Calculated properties

## α-PbF2 (Pnma), (010) surface, 3.9 Å film
PBE results
E_vac − E_CBM: 2.53 eV

## LiBiCl4 (#12), ultrathin sheet, layer count 1
PBE+D3(BJ) results
E_vac − E_CBM: 4.53 eV

## ordered Sn0.2Ge0.8Se0.2Te0.8 (11-20) (#160), film thickness 6.3 Å
PBEsol results
E_vac − E_CBM: 4.33 eV

## wurtzite CdTe (10-10), film thickness 12.1 Å
PBE results
E_vac − E_CBM: 4.11 eV
experimental value: CdTe (cubic, F-43m): electron affinity 4.28 eV